Calculated properties

r²SCAN+rVV10, for the best-conducting or the mean polarisation predicts that rhombohedral gold gallium antimonide (Au₅Ga₄Sb₃) (R3̄m, rhombohedral) has a ħω_p of the lowest plasmon (most conductive polarisation or polarisation average) of 13.40 eV.

r²SCAN+rVV10, for the best-conducting or the mean polarisation predicts that Cs2Pd3Bi3 (P-6m2) (wavelength: 633, thickness: 10) has a ħω_p of the lowest plasmon (most conductive polarisation or polarisation average) of 2.12 eV.

r²SCAN+rVV10, for the best-conducting or the mean polarisation gives orthorhombic calcium iridium germanide (Ca₂Ir₂Ge) (Immm, orthorhombic) (remark: above a zero of ε1 at 1.29 eV that is too damped to count) a ħω_p of the lowest plasmon (most conductive polarisation or polarisation average) of 12.08 eV.

r²SCAN+rVV10, for the best-conducting or the mean polarisation gives tetragonal potassium copper selenide (KCu₂Se₂) (I4/mmm, tetragonal) a ħω_p of the lowest plasmon (most conductive polarisation or polarisation average) of 1.56 eV.

PBEsol, for the best-conducting or the mean polarisation gives cubic scandium aluminum nitride (Sc₃AlN) (Pm3̄m, cubic) (wavelength: 555, thickness: 200) a ħω_p of the lowest plasmon (most conductive polarisation or polarisation average) of 0.65 eV and a photon energy for an interband contribution of 1 to the imaginary permittivity (light polarized along the best-conducting direction or polarization-averaged) of 0.84 eV.

PBE, for the best-conducting or the mean polarisation gives orthorhombic magnesium platinum silicide (MgPtSi) (Pnma, orthorhombic) (wavelength: 633, thickness: 10) a ħω_p of the lowest plasmon (most conductive polarisation or polarisation average) of 18.25 eV.

r²SCAN, for the best-conducting or the mean polarisation predicts that hexagonal magnesium tantalum nitride (MgTaN₂) (P6₃/mmc, hexagonal) has a ħω_p of the lowest plasmon (most conductive polarisation or polarisation average) of 1.77 eV.

r²SCAN, for the best-conducting or the mean polarisation predicts that hexagonal intermetallic LuCuAl (P6̄2m, hexagonal) has a ħω_p of the lowest plasmon (most conductive polarisation or polarisation average) of 15.00 eV.